| compound | symmetry | method | result |
|---|---|---|---|
| tetragonal Ru2TaZr | #123 | DFT-HSE06 | density of states within about 0.2 eV of the Fermi energy 0.447 states/eV per atom |
| orthorhombic V2TaC2 | #71 | DFT-HSE06 | density of states within about 0.2 eV of the Fermi energy 0.302 states/eV per atom; G_Hill 135.4 GPa; polycrystalline Young's modulus (Hill) 345.7 GPa; polycrystalline Poisson's ratio ν (Hill average) 0.276; longitudinal acoustic velocity (polycrystalline average) 6.933 km s⁻¹; v_t (polycrystal) 3.855 km s⁻¹ |